Calculated properties

| compound | case | functional | shortest C–Ru bond length between adsorbate and surface [angstrom] |
|---|---|---|---|
| atomic C coadsorbed with 3.9 preadsorbed O atoms per nm² on Ru(0001) | surface cell area 1.02 nm² | rev-vdW-DF2 | 1.92 |